{"formula": "In3P2As", "sg": "I-4m2", "xc": "LDA", "computed band gap [eV]": 0.24}
{"formula": "zincblende zinc sulfide", "case": "ε_biax = +0.8% in the (001) plane", "xc": "GW (G₀W₀@PBE)", "computed band gap [eV]": 3.31, "experiment": "unstrained ZnS (sphalerite, F-43m): band gap 3.6 eV (at Γ)"}